Q: What does DFT (r2SCAN) give for tetragonal CdHgSe2 (space group P4/mmm) (at 1 GPa)?
A: The change in volume is -1.469 %.

Q: What does mBEEF give for tetragonal CeIrAl4Ga2 (space group P4/mmm)?
A: The volume is 18.1 Å³ per atom.

Q: What does PET-OMAD-S (machine-learned potential) give for monoclinic Mo3Si4Ge2 (space group C2)?
A: The lowest optical phonon at the zone centre (negative if imaginary) is 154.7 cm⁻¹.

Q: What does DFT (r2SCAN) give for monoclinic Au2CO3 (space group P2_1/m)?
A: The mean electron mass is 0.85 electron masses.

Q: What does hybrid DFT (HSE06) give for orthorhombic Ta4VW (space group Pmma) (remark: doubtful: it includes the strain energy of another functional's geometry)?
A: The energy of formation is -0.03 eV per atom.

Q: What does DFT-PBEsol give for orthorhombic RuCoNiCu2Al5 (space group Amm2) (-3.6% uniaxial strain along [001])?
A: The longest distance from Co to its first shell of neighbours is 3.042 Å and the mean transverse strain is 1.083 %.

Task: estimate the PET-OMat-S (machine-learned potential) result for CoAgBi6 (space group R-3).
Answer: bulk modulus 52 GPa

Task: estimate the MACE-MPA-0 (machine-learned potential) result for oxide argyrodite Li6PO5Br.
Answer: shear modulus (Hill average) 33.56 GPa, Young's modulus (Hill average) 85.77 GPa, elastic constant C11 108.2 GPa, elastic constant C12 42.40 GPa, elastic constant C44 34.02 GPa and Poisson's ratio (Hill average) 0.278

Task: estimate the rVV10 result for monoclinic Sb2PTe3 (space group Cm) (-1% uniaxial strain along [001]).
Answer: energy relative to the unstrained cell 0.363 meV/atom and uniaxial stress, positive in tension -0.364 GPa

Q: What does HSE12s give for SrCu4Sn2 (space group I4/mcm) (+2.4% biaxial strain in the (001) plane) (remark: doubtful)?
A: The energy relative to the unstrained cell is 9.449 meV/atom.

Q: What does DFT (r2SCAN) give for orthorhombic BeHg3STe3 (space group Amm2)?
A: The volume is 29.6 Å³ per atom.

Q: What does HISS give for rhombohedral Mg4PdPt2 (space group R-3m)?
A: The volume is 17.6 Å³ per atom.